- A15 IrTi3 (Pm-3n, no. 223), Ir-site Mg, 1 in 8: r2SCAN+SOC N(E) within ~0.4 eV of EF 1.256 states/eV per atom
- Mo2S3Se5V2 (Pm, no. 6): LDA N(E) within ~0.4 eV of EF 0.549 states/eV per atom
- GeTaW (P31m, no. 157): HSE06 N(E) within ~0.4 eV of EF 0.284 states/eV per atom
- Mo3S2Te6Ti (Pm, no. 6): SOGGA11 N(E) within ~0.4 eV of EF 0.409 states/eV per atom
- Fe4Hf3In (C2/m, no. 12): HSE06 N(E) within ~0.4 eV of EF 0.460 states/eV per atom
- PtSe8Sn2Ti (P1, no. 1): r2SCAN+rVV10 N(E) within ~0.4 eV of EF 0.233 states/eV per atom
- Ca2CuO3 (dicalcium cuprate) (Immm, no. 71), Cu-site Bi, 20% Bi: PBEsol N(E) within ~0.4 eV of EF 0.161 states/eV per atom
- Al3CuY2 (P3m1, no. 156), Cu-site Zn, 1 in 4: r2SCAN+rVV10 N(E) within ~0.4 eV of EF 0.388 states/eV per atom
- Mn4MoTi (F-43m, no. 216), Ti-site Ag, 1 in 4: LDA N(E) within ~0.4 eV of EF 1.351 states/eV per atom
- B6NbTa2 (P-31m, no. 162), Ta-site Zr, 1 in 6: BEEF-vdW N(E) within ~0.4 eV of EF 0.317 states/eV per atom
- IrLaPdSb2 (Cmme, no. 67), Sb-site P (4-fold site), 1 in 12: r²SCAN N(E) within ~0.4 eV of EF 0.388 states/eV per atom
- Sc4In2O (I4/mmm), neutral In-on-Sc antisite (10-fold site), 35-atom cell: PBEsol N(E) within ~0.4 eV of EF 0.566 states/eV per atom
- Ni3In7 (Im-3m): optB88-vdW N(E) within ~0.4 eV of EF 0.295 states/eV per atom
- Bi2HfV3 (Cmcm, no. 63): PBEsol N(E) within ~0.4 eV of EF 0.725 states/eV per atom, degree of spin polarisation around EF -17.53 %, maximum atom-resolved spin moment 0.532 μ_B
- S8TaV2W (P-6m2, no. 187): HSE06+D3(BJ) N(E) within ~0.4 eV of EF 0.179 states/eV per atom, degree of spin polarisation around EF 17.28 %, maximum atom-resolved spin moment 1.172 μ_B
- AgCu4Sn (F-43m, no. 216), Sn-site Sb, 1 in 4: PBEsol N(E) within ~0.4 eV of EF 0.343 states/eV per atom
- ZnGa8Al2 (P4/mmm): PBEsol N(E) within ~0.4 eV of EF 0.377 states/eV per atom
- LaMgRhSi2 (I-4m2, no. 119), Si-site Bi, 1 in 10: r²SCAN N(E) within ~0.4 eV of EF 0.414 states/eV per atom
- isoferroplatinum (FePt3), Fe-site Mg, 1 in 8: PBEsol (remark: not the ground state) N(E) within ~0.4 eV of EF 1.003 states/eV per atom, degree of spin polarisation around EF -32.99 %, net spin magnetisation per cell 29.75 μ_B, maximum atom-resolved spin moment 3.200 μ_B
- MoNbZr (Imma, no. 74), Mo-site W, 25% W: HSE06 N(E) within ~0.4 eV of EF 0.901 states/eV per atom
- ClCuIO2Sr2 (I4mm, no. 107): r²SCAN N(E) within ~0.4 eV of EF 0.135 states/eV per atom
- As3In6P2Sb (P2/m, no. 10): PBEsol N(E) within ~0.4 eV of EF 0.467 states/eV per atom
- Au4Pd2Ti (C2/m, no. 12): optB88-vdW N(E) within ~0.4 eV of EF 0.508 states/eV per atom
- Sc2RhGa8 (P4/mmm), neutral Ga vacancy (site 1 of 3), 33-atom cell: r²SCAN N(E) within ~0.4 eV of EF 0.302 states/eV per atom
- CoGeMn (P6_3/mmc, no. 194), Ge-site vanadium, 1 in 12: PBEsol (remark: doubtful) N(E) within ~0.4 eV of EF 0.839 states/eV per atom, degree of spin polarisation around EF -15.06 %, net spin magnetisation per cell 31.47 μ_B, maximum atom-resolved spin moment 2.498 μ_B
- B3Ru2 (P6_3/mmc, no. 194), Ru-site Bi, 1 in 16: optB86b-vdW N(E) within ~0.4 eV of EF 0.310 states/eV per atom
- Nb4NiPt3Si8 (I-42m): r²SCAN N(E) within ~0.4 eV of EF 0.470 states/eV per atom, enthalpy of mixing ΔH_mix from the P4/nmm end members NbNiSi2 and NbPtSi2 -4.278 meV/atom
- Co4NiAg3 (Pmm2), Au substituting for Ni, 1 in 4: r²SCAN N(E) within ~0.4 eV of EF 0.705 states/eV per atom, degree of spin polarisation around EF -60.08 %, net spin magnetisation per cell 32.15 μ_B, maximum atom-resolved spin moment 2.049 μ_B
- Ag3Ca4Ge (R-3m, no. 166), neutral Ge antisite on the Ca site (8-fold site), 32-atom cell: PBEsol N(E) within ~0.4 eV of EF 0.425 states/eV per atom
- Co4Ir2TaV3 (Amm2, no. 38): SCAN+rVV10 N(E) within ~0.4 eV of EF 0.850 states/eV per atom
- inverse Heusler CoFe2Si, Co-site Ni, 1 in 8: MS0 N(E) within ~0.4 eV of EF 0.308 states/eV per atom, degree of spin polarisation around EF 72.32 %, net spin magnetisation per cell 41 μ_B, maximum atom-resolved spin moment 2.709 μ_B
- Ge4Hf5 (P6_3/mcm, no. 193): TPSS N(E) within ~0.4 eV of EF 0.451 states/eV per atom